Relaxed structures from a DFT study of interstitial O near the interface of SiO2 on the polar faces of 4H-SiC (model 3)

They can include metastable forms and reference structures, such as a clean host or a free molecule. Learned potentials proposed many of the starting structures, and made any amorphous part.

A periodic cell (C91H8O63Si119, charge -1, net moment 1 μB), relaxed in r2SCAN:
281
Lattice="11.0972 0 0 -0.4268 11.089 0 -0.2774 0.1456 26.3739" pbc="T T T"
C 4.116 4.508 0.609
C 3.266 7.494 0.576
C 0.032 0.057 0.736
C 8.027 0.797 0.661
C 5.02 1.53 0.686
C 1.952 2.189 0.74
C 10.122 3.016 0.714
C 7.12 3.769 0.669
C 1.146 5.225 0.732
C 6.305 6.713 0.748
C 5.506 9.653 0.665
C 9.288 5.97 0.776
C 0.325 8.176 0.777
C 8.504 8.989 0.806
C 2.409 10.414 0.83
Si 3.708 2.757 1.228
Si 9.766 1.268 1.267
Si 6.728 2.031 1.302
Si 0.718 3.501 1.325
Si 8.838 4.245 1.308
Si 5.841 4.988 1.304
Si 2.855 5.748 1.261
Si 8.021 7.208 1.33
Si 5.005 7.947 1.289
Si 4.181 10.889 1.272
Si -0.114 6.458 1.356
Si 2.02 8.662 1.365
Si 10.222 9.449 1.396
Si 7.169 10.19 1.359
Si 1.618 0.548 1.61
C 9.72 1.274 3.188
C 6.716 2.02 3.187
C 3.712 2.759 3.154
C 0.737 3.496 3.216
C 8.844 4.233 3.199
C 5.848 4.979 3.186
C 2.873 5.731 3.168
C -0.109 6.456 3.237
C 8.006 7.214 3.214
C 4.998 7.94 3.183
C 2.028 8.664 3.248
C 7.155 10.162 3.227
C 4.158 10.887 3.184
C 10.166 9.424 3.269
C 1.604 0.541 3.397
Si 6.288 0.296 3.839
Si 8.428 2.505 3.829
Si 5.425 3.252 3.814
Si 2.447 3.999 3.822
Si 7.566 5.471 3.827
Si 4.572 6.214 3.825
Si 6.712 8.429 3.838
Si 3.333 1.045 3.878
Si 0.3 1.79 3.9
Si 10.553 4.731 3.85
Si 1.598 6.942 3.864
Si 9.715 7.693 3.869
Si 3.732 9.167 3.852
Si 0.756 9.883 3.936
Si 8.869 10.65 3.864
C 6.284 0.288 5.727
C 8.424 2.501 5.724
C 5.429 3.246 5.71
C 2.449 3.992 5.723
C 10.559 4.728 5.74
C 7.566 5.462 5.716
C 4.574 6.21 5.718
C 6.707 8.419 5.727
C 3.728 9.167 5.742
C 3.316 1.037 5.761
C 0.307 1.778 5.775
C 1.597 6.944 5.751
C 9.706 7.686 5.754
C 0.748 9.893 5.804
C 8.855 10.639 5.751
Si 6.711 2.011 6.35
Si 5.854 4.973 6.343
Si 1.598 0.543 6.403
Si 9.699 1.274 6.383
Si 3.728 2.764 6.368
Si 0.744 3.503 6.383
Si 8.851 4.23 6.354
Si 2.873 5.715 6.371
Si -0.111 6.452 6.379
Si 7.992 7.186 6.354
Si 5 7.929 6.368
Si 2.029 8.663 6.402
Si 10.129 9.407 6.406
Si 7.138 10.143 6.361
Si 4.157 10.885 6.383
C 6.709 2.001 8.229
C 3.718 2.758 8.245
C 8.857 4.228 8.231
C 5.849 4.968 8.222
C 7.992 7.178 8.225
C 7.132 10.133 8.236
C 1.592 0.54 8.288
C 9.702 1.264 8.253
C 0.746 3.495 8.267
C 2.866 5.715 8.256
C -0.108 6.453 8.259
C 4.992 7.923 8.252
C 2.022 8.666 8.282
C 10.125 9.404 8.289
C 4.145 10.879 8.261
Si 7.142 3.735 8.838
Si 7.998 0.762 8.874
Si 4.991 1.521 8.877
Si 2.024 2.264 8.925
Si 10.132 2.983 8.885
Si 4.137 4.479 8.879
Si 1.164 5.221 8.908
Si 9.28 5.961 8.875
Si 6.286 6.696 8.861
Si 3.286 7.432 8.926
Si 0.319 8.172 8.923
Si 8.403 8.895 8.886
Si 5.429 9.647 8.894
Si 2.439 10.39 8.925
Si 10.553 11.135 8.933
C 7.997 0.743 10.745
C 7.146 3.731 10.698
C 6.283 6.693 10.731
C 4.981 1.518 10.756
C 2.029 2.265 10.829
C 10.134 2.962 10.761
C 4.126 4.483 10.758
C 1.158 5.217 10.8
C 9.293 5.957 10.757
C 3.267 7.434 10.835
C 0.322 8.174 10.816
C 8.39 8.869 10.759
C 5.423 9.639 10.775
C 2.435 10.393 10.818
C 10.553 11.13 10.839
Si 6.714 1.992 11.295
Si 8.867 4.218 11.321
Si 5.853 4.965 11.301
Si 0.724 3.492 11.422
Si -0.106 6.454 11.45
Si 7.986 7.134 11.422
Si 4.997 7.909 11.399
Si 10.098 9.382 11.395
Si 7.144 10.113 11.432
Si 4.151 10.874 11.412
Si 1.601 0.536 11.487
Si 9.662 1.254 11.471
Si 3.748 2.777 11.452
Si 2.852 5.697 11.462
Si 1.999 8.699 11.516
C 6.713 1.965 13.102
C 8.896 4.22 13.144
C 5.835 4.963 13.112
C 9.804 9.232 13.16
C 0.708 3.505 13.3
C 7.957 7.039 13.346
C 4.999 7.872 13.27
C 7.139 10.093 13.301
C 4.17 10.877 13.295
C 1.665 0.624 13.379
C 9.641 1.259 13.396
C 3.8 2.82 13.394
C 2.847 5.69 13.406
C -0.081 6.444 13.365
C 2.007 8.744 13.465
Si 6.327 0.288 13.786
Si 4.615 6.127 13.85
Si 3.419 1.094 13.927
Si 0.257 1.783 13.898
Si 8.29 2.603 13.872
Si 5.643 3.282 13.876
Si 10.509 4.731 13.893
Si 7.507 5.228 13.87
Si 9.648 7.602 13.939
Si 6.726 8.35 13.852
Si 2.392 3.937 14.013
Si 1.617 6.999 14.02
Si 3.818 9.15 13.983
Si 8.974 10.572 14.151
Si 0.947 10.146 14.367
O -0.548 10.341 14.965
C 7.146 3.704 15.106
O 6.337 0.535 15.404
H 9.673 7.671 15.421
O 0.152 1.938 15.513
O 10.226 4.828 15.54
O 4.816 5.892 15.466
O 6.692 8.197 15.484
O 3.647 1.181 15.559
O 4.221 9.09 15.608
O 2.097 3.721 15.661
O 1.791 7.163 15.655
O 8.306 10.642 15.7
O 1.713 10.268 15.839
H 7.138 3.703 16.191
Si 1.11 2.713 16.539
Si 5.535 8.687 16.503
Si 6.984 11.084 16.475
Si 2.797 0.387 16.678
Si 10.55 4.912 17.119
Si 4.694 5.985 17.062
Si 1.893 6.77 17.212
O 6.21 9.914 17.317
O 1.885 1.563 17.363
O 7.744 1.208 17.483
O 3.161 5.828 17.505
O 0.567 5.974 17.524
O 5.207 7.462 17.516
O 0.116 3.498 17.557
O 5.49 4.787 17.785
O 3.141 10.847 17.942
O 9.362 5.499 18.075
O 1.928 7.911 18.364
Si 7.55 1.649 18.991
O 7.063 3.188 19.102
Si 5.755 4.128 19.231
Si 9.718 6.341 19.447
O -0.492 7.721 19.409
Si 2.72 10.639 19.485
Si 1.012 8.315 19.648
O 4.511 3.226 19.749
O 1.254 9.933 19.696
O 6.476 0.701 19.773
O 8.977 1.517 19.755
O 8.278 6.764 20.04
O 3.866 9.635 20.04
O 3.12 0.983 20.249
O 6.037 5.323 20.279
O 10.514 5.279 20.401
O 5.988 7.972 20.524
Si 6.848 6.628 20.766
Si 3.911 2.238 20.892
O 1.478 7.776 21.124
Si 4.851 8.959 21.115
Si 6.302 0.635 21.394
Si 9.088 1.681 21.351
O 9.443 3.202 21.702
O 5.095 1.618 21.815
Si 10.374 4.509 21.809
O 2.967 3.093 21.869
O 5.604 10.197 21.865
O 10.171 0.683 22.004
O 7.665 1.246 22.018
O 2.732 5.729 22.088
O 3.935 8.065 22.096
Si 2.513 7.323 22.283
O 7.129 6.414 22.353
O 0.682 4.116 22.476
Si 2.272 4.294 22.672
O 9.628 5.509 22.815
O 8.734 9.665 23.244
Si 8.249 6.011 23.431
Si 9.51 11.078 23.438
O 2.035 7.64 23.84
O -0.121 11.013 24.11
O 2.657 4.263 24.259
O 8.69 7.3 24.285
Si 8.066 8.757 24.409
O 9.049 0.853 24.468
O 7.704 4.966 24.508
O 6.459 8.629 24.515
O 5.243 4.11 24.611
O 7.162 2.455 24.653
O 3.968 9.136 24.681
O 5.975 11.121 24.661
O 4.093 6.427 24.758
Si 3.176 7.754 25.042
Si 3.908 4.849 25.126
Si 7.605 1.013 25.185
Si 6.732 3.888 25.194
Si 5.396 9.691 25.186
Si 0.821 0.392 25.558
O 1.362 1.966 25.692
O 8.546 9.448 25.781
O 1.743 10.546 25.778
H 4.749 1.659 25.961
H 9.88 3.181 25.99
H 0.82 5.363 26.008
H 6.046 6.853 26.027
H 9.047 6.13 26.062
H 0.047 8.333 26.054

A periodic cell (C91H8O63Si119), relaxed in r2SCAN:
281
Lattice="11.0972 0 0 -0.4268 11.089 0 -0.2774 0.1456 26.3739" pbc="T T T"
C 4.117 4.511 0.609
C 3.264 7.498 0.583
C 0.03 0.06 0.744
C 8.026 0.799 0.667
C 5.02 1.534 0.691
C 1.951 2.193 0.746
C 10.12 3.02 0.723
C 7.124 3.773 0.674
C 1.145 5.229 0.738
C 5.504 9.656 0.672
C 9.287 5.974 0.786
C 6.304 6.718 0.755
C 0.323 8.18 0.785
C 8.502 8.992 0.813
C 2.408 10.418 0.838
Si 3.707 2.761 1.228
Si 9.764 1.271 1.271
Si 6.728 2.035 1.303
Si 0.716 3.505 1.329
Si 8.839 4.249 1.315
Si 5.842 4.991 1.304
Si 2.854 5.751 1.261
Si 8.02 7.212 1.336
Si 5.004 7.951 1.294
Si 4.181 10.893 1.276
Si -0.115 6.463 1.361
Si 2.018 8.666 1.37
Si 10.22 9.453 1.401
Si 7.167 10.194 1.364
Si 1.616 0.552 1.616
C 9.718 1.278 3.196
C 6.715 2.024 3.193
C 3.71 2.764 3.158
C 0.734 3.501 3.223
C 8.842 4.239 3.21
C 5.847 4.984 3.192
C 2.87 5.735 3.173
C -0.111 6.462 3.245
C 8.005 7.22 3.223
C 4.997 7.945 3.191
C 7.154 10.167 3.236
C 4.157 10.892 3.192
C 2.025 8.669 3.256
C 10.164 9.428 3.279
C 1.601 0.546 3.406
Si 6.288 0.3 3.843
Si 8.427 2.51 3.832
Si 5.424 3.257 3.813
Si 2.445 4.003 3.821
Si 7.565 5.477 3.831
Si 4.57 6.218 3.825
Si 6.711 8.434 3.842
Si 3.331 1.05 3.879
Si 0.298 1.795 3.903
Si 10.552 4.738 3.855
Si 1.596 6.947 3.866
Si 9.713 7.699 3.875
Si 3.729 9.171 3.854
Si 0.753 9.889 3.941
Si 8.867 10.654 3.87
C 6.285 0.291 5.737
C 8.422 2.508 5.733
C 5.426 3.251 5.714
C 2.446 3.997 5.727
C 7.564 5.472 5.728
C 4.57 6.214 5.721
C 6.706 8.425 5.736
C 3.723 9.172 5.749
C 3.312 1.042 5.766
C 0.304 1.785 5.784
C 10.557 4.737 5.751
C 1.594 6.95 5.759
C 9.704 7.694 5.767
C 0.744 9.9 5.816
C 8.854 10.644 5.764
Si 6.708 2.017 6.347
Si 5.85 4.979 6.34
Si 1.594 0.55 6.404
Si 9.698 1.28 6.386
Si 3.724 2.769 6.365
Si 0.741 3.51 6.385
Si 8.849 4.239 6.355
Si 2.869 5.718 6.369
Si -0.112 6.462 6.387
Si 7.992 7.197 6.363
Si 4.996 7.933 6.362
Si 2.024 8.668 6.407
Si 10.127 9.413 6.416
Si 7.139 10.145 6.368
Si 4.154 10.891 6.378
C 6.704 2.009 8.231
C 3.713 2.764 8.247
C 8.854 4.238 8.237
C 5.844 4.974 8.223
C 7.994 7.193 8.246
C 4.988 7.926 8.249
C 1.585 0.547 8.299
C 9.7 1.269 8.265
C 0.741 3.504 8.276
C 2.859 5.718 8.258
C -0.11 6.468 8.279
C 2.015 8.671 8.296
C 10.125 9.413 8.312
C 7.135 10.133 8.257
C 4.141 10.886 8.26
Si 7.137 3.743 8.832
Si 10.975 0.05 8.946
Si 7.991 0.772 8.868
Si 4.985 1.529 8.869
Si 2.019 2.273 8.924
Si 10.127 2.992 8.882
Si 4.131 4.484 8.874
Si 1.158 5.229 8.915
Si 9.279 5.968 8.88
Si 6.283 6.702 8.852
Si 3.284 7.432 8.915
Si 8.418 8.905 8.921
Si 5.42 9.649 8.878
Si 2.437 10.397 8.918
Si 0.312 8.187 8.95
C 7.984 0.755 10.745
C 7.138 3.741 10.697
C 6.281 6.698 10.723
C 4.973 1.528 10.753
C 2.02 2.274 10.835
C 10.124 2.975 10.763
C 4.116 4.487 10.758
C 1.146 5.226 10.817
C 9.291 5.967 10.765
C 3.271 7.426 10.822
C 8.416 8.887 10.836
C 5.406 9.639 10.761
C 2.433 10.4 10.814
C 0.319 8.197 10.875
C 10.546 11.141 10.872
Si 6.701 2.009 11.288
Si 8.856 4.23 11.318
Si 5.843 4.971 11.291
Si 3.738 2.785 11.447
Si 0.711 3.497 11.426
Si 7.977 7.13 11.417
Si 4.996 7.904 11.377
Si 7.111 10.125 11.385
Si 4.144 10.887 11.395
Si 1.603 0.546 11.478
Si 9.65 1.276 11.452
Si 2.843 5.697 11.463
Si -0.115 6.466 11.471
Si 2.035 8.696 11.496
Si 10.115 9.413 11.513
C 6.691 1.985 13.099
C 8.879 4.235 13.143
C 5.814 4.964 13.102
C 5.011 7.856 13.249
C 0.678 3.49 13.312
C 7.927 7.03 13.324
C 7.026 10.099 13.251
C 4.151 10.891 13.287
C 1.657 0.608 13.38
C 9.599 1.269 13.393
C 3.781 2.827 13.398
C 2.828 5.684 13.416
C -0.104 6.482 13.397
C 2.127 8.715 13.421
C 9.827 9.339 13.431
Si 6.268 0.332 13.783
Si 4.6 6.12 13.849
Si 6.702 8.319 13.833
Si 3.409 1.11 13.93
Si 0.237 1.756 13.907
Si 8.256 2.638 13.879
Si 5.617 3.297 13.876
Si 10.489 4.74 13.905
Si 7.479 5.231 13.862
Si 2.366 3.932 14.02
Si 1.623 7.01 14.033
Si 9.56 7.574 13.994
Si 3.882 9.141 13.956
Si 8.626 10.644 13.986
Si 1.179 10.076 14.282
O -0.331 9.603 14.525
C 7.118 3.72 15.107
O 6.398 0.539 15.4
O 0.168 1.824 15.528
O 10.193 4.801 15.542
O 4.834 5.913 15.46
H 9.526 7.572 15.471
O 6.705 8.215 15.461
O 3.649 1.149 15.559
O 4.251 9.126 15.588
O 8.385 10.661 15.627
O 2.058 3.692 15.659
O 1.809 7.208 15.659
O 1.602 10.316 15.848
H 7.114 3.727 16.192
Si 1.084 2.68 16.547
Si 5.557 8.704 16.495
Si 7.057 11.086 16.465
Si 2.783 0.388 16.693
Si 10.534 4.896 17.121
Si 4.707 6.001 17.06
Si 1.895 6.766 17.209
O 6.282 9.914 17.293
O 1.897 1.57 17.386
O 7.855 1.184 17.476
O 0.068 3.46 17.538
O 3.172 5.829 17.482
O 0.585 5.933 17.479
O 5.213 7.486 17.501
O 5.511 4.812 17.779
O 3.126 10.805 17.925
O 9.364 5.503 18.073
O 1.922 7.889 18.37
Si 7.601 1.65 18.979
O 7.078 3.178 19.033
Si 5.774 4.116 19.213
O -0.49 7.705 19.402
Si 9.715 6.33 19.459
Si 2.723 10.621 19.484
O 6.525 0.692 19.743
O 4.528 3.208 19.708
Si 1.011 8.299 19.66
O 1.257 9.916 19.697
O 9.016 1.554 19.765
O 8.277 6.757 20.045
O 3.881 9.626 20.025
O 3.124 0.978 20.216
O 6.063 5.285 20.285
O 10.516 5.258 20.392
O 5.975 7.935 20.526
Si 6.852 6.603 20.78
Si 3.921 2.232 20.862
O 1.474 7.76 21.131
Si 4.857 8.949 21.113
Si 6.325 0.626 21.366
Si 9.103 1.694 21.367
O 9.449 3.212 21.742
O 5.106 1.6 21.772
O 2.988 3.099 21.838
Si 10.391 4.513 21.82
O 5.632 10.188 21.836
O 10.176 0.682 22.012
O 7.67 1.252 22.005
O 2.755 5.732 22.09
O 3.927 8.085 22.103
Si 2.515 7.322 22.293
O 7.14 6.393 22.363
O 0.706 4.118 22.467
Si 2.297 4.291 22.662
O 9.661 5.542 22.808
O 8.731 9.663 23.251
Si 8.272 6.006 23.439
Si 9.509 11.075 23.446
O 2.03 7.641 23.846
O -0.123 11.01 24.12
O 2.683 4.248 24.247
O 8.685 7.299 24.299
Si 8.061 8.756 24.416
O 9.045 0.856 24.47
O 7.756 4.938 24.508
O 6.454 8.626 24.521
O 5.268 4.146 24.609
O 7.145 2.447 24.66
O 3.963 9.142 24.689
O 5.975 11.116 24.663
O 4.087 6.435 24.763
Si 3.17 7.76 25.049
Si 3.919 4.855 25.124
Si 7.602 1.01 25.189
Si 6.75 3.892 25.196
Si 5.393 9.69 25.191
Si 0.819 0.395 25.564
O 1.358 1.971 25.699
O 8.54 9.452 25.788
O 1.742 10.551 25.788
H 4.75 1.661 25.966
H 9.876 3.186 25.998
H 0.814 5.367 26.013
H 6.045 6.86 26.034
H 9.046 6.134 26.071
H 0.045 8.338 26.061

A periodic cell (C91H8O63Si119, charge -2), relaxed in r2SCAN:
281
Lattice="11.0972 0 0 -0.4268 11.089 0 -0.2774 0.1456 26.3739" pbc="T T T"
C 4.125 4.502 0.608
C 3.276 7.487 0.576
C 0.04 0.053 0.735
C 8.035 0.793 0.662
C 5.03 1.526 0.688
C 1.961 2.185 0.741
C 10.131 3.012 0.715
C 7.13 3.765 0.671
C 1.156 5.221 0.733
C 6.315 6.71 0.748
C 5.514 9.648 0.666
C 9.299 5.966 0.776
C 0.335 8.172 0.778
C 8.514 8.986 0.807
C 2.417 10.41 0.827
Si 3.717 2.753 1.233
Si 9.775 1.264 1.271
Si 6.737 2.027 1.307
Si 0.728 3.498 1.329
Si 8.849 4.241 1.313
Si 5.851 4.984 1.307
Si 2.865 5.742 1.265
Si 8.032 7.204 1.334
Si 5.016 7.942 1.293
Si 4.19 10.885 1.276
Si -0.104 6.455 1.36
Si 2.03 8.657 1.367
Si 10.232 9.445 1.4
Si 7.178 10.186 1.363
Si 1.627 0.544 1.611
C 9.732 1.271 3.188
C 6.728 2.017 3.188
C 3.724 2.756 3.154
C 0.748 3.493 3.216
C 8.856 4.231 3.201
C 5.861 4.976 3.187
C 2.885 5.727 3.168
C -0.096 6.454 3.237
C 8.019 7.212 3.214
C 5.011 7.937 3.184
C 2.041 8.661 3.247
C 7.168 10.159 3.228
C 4.17 10.883 3.185
C 10.179 9.421 3.27
C 1.616 0.538 3.396
Si 6.302 0.292 3.846
Si 8.441 2.503 3.835
Si 5.438 3.25 3.819
Si 2.459 3.995 3.826
Si 7.579 5.47 3.834
Si 4.585 6.211 3.83
Si 6.726 8.426 3.844
Si 3.345 1.041 3.883
Si 0.313 1.787 3.904
Si 10.566 4.73 3.856
Si 1.611 6.939 3.869
Si 9.728 7.691 3.876
Si 3.745 9.163 3.857
Si 0.769 9.88 3.942
Si 8.882 10.647 3.871
C 6.302 0.284 5.729
C 8.439 2.501 5.725
C 5.444 3.245 5.709
C 2.464 3.99 5.72
C 10.574 4.728 5.74
C 7.581 5.465 5.72
C 4.589 6.207 5.718
C 6.724 8.417 5.729
C 3.743 9.163 5.743
C 3.331 1.034 5.761
C 0.322 1.776 5.774
C 1.613 6.941 5.751
C 9.722 7.685 5.758
C 0.763 9.891 5.806
C 8.871 10.637 5.754
Si 1.612 0.541 6.412
Si 9.716 1.273 6.391
Si 6.726 2.011 6.354
Si 3.743 2.762 6.372
Si 0.759 3.502 6.388
Si 8.866 4.231 6.361
Si 5.869 4.973 6.351
Si 2.889 5.71 6.378
Si -0.094 6.452 6.39
Si 8.01 7.189 6.37
Si 5.017 7.927 6.374
Si 2.044 8.659 6.412
Si 10.145 9.405 6.419
Si 7.158 10.138 6.373
Si 4.174 10.882 6.388
C 6.724 2.003 8.225
C 3.735 2.757 8.241
C 8.874 4.232 8.23
C 5.867 4.97 8.225
C 8.014 7.186 8.239
C 5.014 7.92 8.25
C 7.157 10.126 8.244
C 1.606 0.539 8.29
C 9.719 1.265 8.255
C 0.763 3.497 8.262
C 2.885 5.71 8.255
C -0.089 6.455 8.265
C 2.039 8.661 8.284
C 10.146 9.405 8.295
C 4.165 10.875 8.257
Si 7.16 3.737 8.844
Si 8.011 0.763 8.875
Si 5.005 1.519 8.877
Si 2.04 2.267 8.93
Si 10.15 2.987 8.889
Si 4.155 4.474 8.888
Si 1.181 5.219 8.92
Si 9.301 5.964 8.888
Si 6.309 6.697 8.873
Si 3.309 7.426 8.929
Si 0.335 8.175 8.946
Si 8.439 8.9 8.925
Si 5.45 9.643 8.899
Si 2.457 10.387 8.929
Si 10.566 11.132 8.953
C 8.002 0.747 10.732
C 4.994 1.515 10.747
C 7.164 3.736 10.699
C 6.315 6.696 10.74
C 2.046 2.272 10.818
C 10.151 2.976 10.752
C 4.149 4.473 10.765
C 1.177 5.213 10.802
C 9.316 5.965 10.763
C 3.299 7.42 10.82
C 0.342 8.178 10.834
C 8.444 8.882 10.811
C 5.449 9.634 10.772
C 2.452 10.39 10.806
C -0.539 11.134 10.849
Si 6.722 1.996 11.291
Si 8.888 4.228 11.328
Si 5.874 4.968 11.311
Si 8.019 7.144 11.446
Si 5.021 7.904 11.404
Si 7.169 10.119 11.438
Si 4.168 10.868 11.403
Si 1.612 0.55 11.479
Si 9.662 1.278 11.459
Si 3.76 2.763 11.466
Si 0.74 3.484 11.456
Si 2.871 5.687 11.468
Si -0.079 6.454 11.466
Si 2.037 8.685 11.515
Si 10.145 9.392 11.506
C 6.702 1.979 13.093
C 8.909 4.247 13.146
C 5.856 4.973 13.122
C 1.669 0.601 13.328
C 9.557 1.32 13.325
C 0.711 3.464 13.311
C 5.029 7.869 13.271
C 7.179 10.099 13.302
C 4.198 10.862 13.274
C 3.804 2.781 13.416
C 2.867 5.661 13.4
C -0.055 6.442 13.373
C 8.011 7.083 13.367
C 2.058 8.715 13.412
C 10.136 9.337 13.359
Si 6.343 0.295 13.772
Si 8.279 2.634 13.838
Si 4.621 6.126 13.848
Si 3.386 1.026 13.905
Si 5.64 3.284 13.88
Si 10.541 4.713 13.906
Si 7.535 5.253 13.882
Si 6.749 8.361 13.859
Si 0.168 1.623 14.026
Si 2.383 3.896 14.009
Si 1.658 7 13.992
Si 9.72 7.648 13.966
Si 3.811 9.14 13.953
Si 8.981 10.671 14.149
Si 0.679 10.087 14.19
O -0.566 11.113 14.924
C 7.154 3.711 15.102
O 6.361 0.55 15.394
O 3.519 0.967 15.542
O -0.091 2.34 15.497
O 10.215 4.905 15.55
O 4.79 5.895 15.474
H 9.714 7.651 15.455
O 6.667 8.199 15.492
O 1.846 7.157 15.635
O 4.19 9.102 15.592
O 2.153 3.677 15.673
O 8.297 10.557 15.704
O 1.434 10.067 15.75
H 7.165 3.692 16.187
Si 1.051 2.763 16.518
Si 5.495 8.696 16.489
Si 6.987 11.058 16.465
Si 2.535 0.198 16.569
Si 10.554 4.973 17.117
Si 4.644 6.002 17.062
O 1.65 1.43 17.206
Si 1.873 6.823 17.201
O 6.17 9.921 17.314
O 7.775 1.178 17.477
O 3.114 5.848 17.533
O 0.487 6.128 17.497
O 5.156 7.48 17.514
O 0.223 3.63 17.623
O 5.452 4.814 17.796
O 2.888 10.723 17.873
O 9.339 5.489 18.091
O 1.905 7.94 18.392
Si 7.546 1.652 18.966
O 7.031 3.183 19.064
Si 5.728 4.127 19.219
O 10.561 7.719 19.45
Si 2.636 10.612 19.449
Si 9.69 6.328 19.456
O 6.475 0.7 19.749
O 4.483 3.225 19.734
Si 0.974 8.292 19.679
O 8.963 1.553 19.76
O 1.197 9.906 19.804
O 3.844 9.661 19.995
O 8.25 6.744 20.059
O 3.084 0.984 20.168
O 6.022 5.292 20.302
O 10.497 5.263 20.403
O 5.946 7.949 20.507
Si 6.816 6.614 20.771
Si 3.873 2.219 20.851
O 1.44 7.705 21.141
Si 4.816 8.965 21.071
Si 6.281 0.628 21.363
Si 9.062 1.689 21.356
O 9.437 3.198 21.744
O 5.05 1.586 21.776
O 2.929 3.064 21.845
Si 10.364 4.511 21.817
O 5.593 10.186 21.828
O 10.144 0.678 21.997
O 7.631 1.252 22.008
O 2.77 5.71 22.098
O 3.896 8.091 22.068
Si 2.506 7.301 22.283
O 7.099 6.422 22.365
O 0.678 4.142 22.491
Si 2.276 4.279 22.666
O 9.612 5.524 22.805
O 8.744 9.655 23.246
Si 8.232 6.014 23.428
Si 9.509 11.075 23.434
O 2.04 7.618 23.846
O -0.119 11.025 24.104
O 2.672 4.238 24.252
O 8.68 7.294 24.292
Si 8.068 8.755 24.412
O 9.044 0.844 24.465
O 7.707 4.957 24.504
O 6.462 8.632 24.514
O 5.251 4.1 24.612
O 7.168 2.449 24.656
O 3.973 9.124 24.68
O 5.971 11.119 24.663
O 4.1 6.414 24.757
Si 3.183 7.741 25.044
Si 3.914 4.836 25.125
Si 7.606 1.006 25.188
Si 6.74 3.882 25.199
Si 5.396 9.687 25.189
Si 0.826 0.391 25.557
O 1.369 1.965 25.691
O 8.552 9.446 25.781
O 1.749 10.545 25.774
H 4.758 1.656 25.963
H 9.888 3.178 25.991
H 0.829 5.36 26.008
H 6.057 6.849 26.028
H 9.058 6.125 26.062
H 0.057 8.329 26.054
